First-principles data

monoclinic HfN₄Nb₂Ti (P2/m, monoclinic), -0.75% biaxial strain in the (001) plane by GGA-PBEsol -> a-axis length 5.287 Å, b-axis lattice constant 3.063 Å, unit-cell parameter c 5.410 Å, crystallographic density Dx 9.389 g/cm^3, average nearest-neighbour interatomic distance 2.154 Å, shortest Hf nearest-neighbour distance 2.172 Å
monoclinic BGa₂InN₄ (Pm, monoclinic) by GGA-PBEsol -> a-axis length 5.120 Å, b-axis lattice constant 3.115 Å, unit-cell parameter c 5.419 Å, crystallographic density Dx 6.171 g/cm^3, average nearest-neighbour interatomic distance 1.778 Å, cell angle beta (conventional cell) 90.39 degrees
rhombohedral CrF₁₂IrK₆ (R3̄m, rhombohedral), at 8 GPa by GGA-PBE -> a-axis length 6.043 Å, unit-cell parameter c 29.41 Å, crystallographic density Dx 3.785 g/cm^3, average nearest-neighbour interatomic distance 2.187 Å, shortest Cr nearest-neighbour distance 1.885 Å, distance from chromium to the furthest atom in its first coordination sphere 1.885 Å
trigonal C₂SiTi (P3m1, trigonal), +1.5% biaxial strain in the (0001) plane by GGA-PBEsol -> a-axis length 3.226 Å, unit-cell parameter c 10.47 Å, crystallographic density Dx 3.517 g/cm^3, average nearest-neighbour interatomic distance 1.943 Å, shortest C nearest-neighbour distance 1.892 Å, distance from carbon to the furthest atom in its first coordination sphere 2.071 Å
α-magnesium chloride (R3̄m, rhombohedral) by PBE+D3(BJ) -> a-axis length 3.617 Å, unit-cell parameter c 17.57 Å, crystallographic density Dx 2.382 g/cm^3, average nearest-neighbour interatomic distance 2.501 Å; vs measured: a = 3.632, c = 17.795 Å, density 2.325 g/cm³ (chloromagnesite)
trigonal AlIr (P3m1, trigonal), -3% biaxial strain in the (0001) plane by GGA-PBE -> a-axis length 2.777 Å, unit-cell parameter c 16.79 Å, crystallographic density Dx 12.99 g/cm^3, average nearest-neighbour interatomic distance 2.565 Å, shortest Ir nearest-neighbour distance 2.533 Å, distance from iridium to the furthest atom in its first coordination sphere 2.862 Å; vs measured: unstrained AlIr (Pm-3m): density 13.709 g/cm³ (X-ray)
monoclinic Ni₄PtZn₅ (C2/m, monoclinic), +1.5% uniaxial strain along [100] by GGA-PBEsol -> a-axis length 7.775 Å, b-axis lattice constant 3.772 Å, unit-cell parameter c 8.298 Å, crystallographic density Dx 10.37 g/cm^3, average nearest-neighbour interatomic distance 2.480 Å, shortest Ni nearest-neighbour distance 2.455 Å
trigonal C₃Si₃Sn₂Ti₂ (P3m1, trigonal) by GGA-PBEsol -> a-axis length 3.131 Å, unit-cell parameter c 17.88 Å, crystallographic density Dx 4.963 g/cm^3, average nearest-neighbour interatomic distance 2.102 Å